Formula & Space group & System & Functional & Average nearest-neighbour interatomic distance [angstrom] & Average of the 6 shortest interatomic distances from the Mg site [angstrom] \\
\hline
Pb4MgSnTe6 & P-3m1 & on the lattice of Pb4CdSnTe6 & DFT (PBE) & 3.207 & 3.077 \\